When the reaction aniline → C6H6N* + H* (by C-H scission) on bare Co(0001) surface (simulation cell cross-section 0.84 nm²) is calculated with rev-vdW-DF2//r2SCAN+rVV10 (remark: not checked against measurements), the reaction energy (from the separated reactants to the adsorbed products) is -1.21 eV.